Computed values

1. GaBP<sub>2</sub> [No. 115]: r2SCAN meta-GGA bulk modulus 119 GPa
2. NbVO<sub>5</sub> [No. 129]: DFT (PBEsol) theoretical band gap 1.7 eV
3. Ti<sub>2</sub>N<sub>2</sub>Se [No. 164]: DFT (PBEsol) formation energy -1.4 eV per atom
4. Mo<sub>2</sub>GaSi [No. 194]: SCAN density of states within about 0.2 eV of the Fermi level 0.495 states/eV per atom
5. C26H12S8 [P-1], at 1 GPa: r2SCAN+D3(BJ) (remark: doubtful) electron effective mass 2.14 electron masses
6. FePd5Sb [P4/mmm], -1.5% uniaxial strain along [110]: HSEsol theoretical band gap 0.0 eV
7. Ca<sub>2</sub>MnO<sub>3</sub> [No. 71]: PBEsol+SOC largest spin moment on one atom 4.356 μB, largest orbital moment on one atom, in size 0.001 μB
8. RbCuAlF<sub>6</sub> [No. 149]: DFT-LDA magnetic moment 0.1 μB per atom
9. MnPdP [No. 189]: HSE12s (remark: not the ground state) theoretical band gap 0.0 eV
10. IrBO<sub>3</sub> [No. 167]: r2SCAN meta-GGA shear modulus (Hill average) 108.8 GPa, Young's modulus (Hill average) 284.7 GPa, elastic constant C11 478.7 GPa, elastic constant C12 202.9 GPa, elastic constant C13 193.8 GPa
11. Sc<sub>3</sub>InGaN<sub>5</sub> [No. 44], -4.5% (001) biaxial strain, out-of-plane dimension fixed: HSE06 hybrid DFT theoretical smallest direct gap 1.931 eV, energy relative to the unstrained cell 84.77 meV/atom, mean in-plane stress, positive in tension -29.30 GPa
12. VWIn [P3m1]: HSE06 hybrid DFT theoretical band gap 0.0 eV
13. Bi<sub>2</sub>Si<sub>2</sub>O<sub>7</sub> [No. 12], +0.5% equibiaxial strain in (001): DFT-LDA electron effective mass 0.77 electron masses
14. Mn5Fe [Amm2]: SevenNet-0 (machine-learned potential) formation energy 0.0 eV per atom
15. Ga6N3P2As [Pmm2]: r2SCAN meta-GGA reflectance at 589 nm 26.61 %, refractive index at 589 nm 3.109, extinction coefficient at 589 nm 0.243, refractive index at 193 nm 2.147, extinction coefficient at 193 nm 2.510
16. La2Co2NiPt [Pmma], Pmma order with 100% unlike pairs: r2SCAN meta-GGA magnetic moment 0.5 μB per atom
17. Zr2Co3Ni [R-3m], +1.5% biaxial strain in the (10-10) plane, other dimensions held: DFT-LDA density of states within about 0.2 eV of the Fermi level 1.321 states/eV per atom
18. Cu3TeF8 [C222]: r2SCAN meta-GGA lattice constant a 5.453 Å, lattice constant b 10.02 Å, lattice constant c 6.590 Å, density 4.338 g/cm³, mean distance to the nearest neighbour 2.046 Å
19. In<sub>6</sub>AlSb<sub>7</sub> [No. 160]: DFT (PBEsol) formation energy -0.1 eV per atom
20. Ti<sub>2</sub>PSb [No. 194]: PET-OMat-S (machine-learned potential) volume 18 Å³ per atom
21. Pd<sub>3</sub>Pt<sub>2</sub>Ni<sub>3</sub> [No. 160], P = 16 GPa: DFT (PBEsol) lattice constant a 2.637 Å, lattice constant c 50.06 Å, density 14.63 g/cm³, mean distance to the nearest neighbour 2.543 Å, shortest distance from Pt to its first shell of neighbours 2.539 Å, longest distance from Pt to its first shell of neighbours 2.745 Å
22. HfZrPd<sub>6</sub> [No. 123]: DFT-LDA theoretical band gap 0.0 eV
23. Nb4Co3Ni [Amm2]: DFT (PBEsol) (remark: without LO-TO splitting) highest zone-center phonon 255 cm⁻¹
24. PtAg<sub>3</sub> [No. 139]: DFT (PBEsol) volume 16 Å³ per atom
25. Y<sub>2</sub>Ni<sub>2</sub>Zn [No. 71], +2.25% shear deformation between [100] and [010]: PET-OMat-S (machine-learned potential) energy relative to the unstrained cell 1.483 meV/atom, shear stress 1.156 GPa
26. HRhS<sub>2</sub> [No. 31], +1.6% equibiaxial strain in (010): HSE06+D3 volume 16 Å³ per atom
27. In2NbSbO8 [P2]: DFT (PBEsol) volume 12 Å³ per atom
28. Mn<sub>4</sub>Co<sub>3</sub>Ni [No. 38]: DFT (PBEsol) lowest optical phonon at the zone centre (negative if imaginary) 85.51 cm⁻¹
29. SnBeS<sub>2</sub> [No. 166], P = 1.5 GPa: WC density of states within about 0.2 eV of the Fermi level 0.166 states/eV per atom, mean Fermi velocity 5.233 10⁵ m/s
30. FrRb<sub>2</sub>TaTe<sub>4</sub> [No. 121], ordered I222 structure: HSE06 hybrid DFT lattice constant c 8.925 Å, density 4.790 g/cm³, mean distance to the nearest neighbour 3.027 Å
31. hexagonal strontium nickelate [No. 194], P = 3 GPa: r2SCAN+rVV10 volume 11 Å³ per atom
32. CrSn<sub>2</sub>TaO<sub>8</sub> [No. 71]: DFT (PBEsol) formation energy -2.1 eV per atom